Calculated properties

| compound | space group | system | method | result |
|---|---|---|---|---|
| cubic ordered In₀.₇₅Ga₀.₂₅P | P-43m, No. 215 | -1.2% strain applied along the [110] axis | PET-OMat-S (machine-learned potential) | lowest optical phonon at the zone centre (negative if imaginary) 63.50 cm⁻¹ |
| rhombohedral Pb₄SnSe₄Te | R3m, No. 160 | -1.5% biaxial strain parallel to (0001) | rev-vdW-DF2 | volume 29.5 Å³/atom |